DFT results

Formula; Case; Functional; Remark; Bond length averaged over the stretching bonds [angstrom]
α-cristobalite SiO2(101) with 4.9 single silanols per nm²; band of the symmetric In-C stretch of CH3 bonded to In (one mode per cell) at the reacting site after the step O-SiMe3* + InMe3 → O-InMe2* + SiMe4 (earlier: SiMe3(NMe2) binds at O-H and loses NMe2 as HNMe2), 1.6 nm² cell; PBEsol; "another conformer than in r2SCAN+rVV10; the product may have lower forms"; 2.129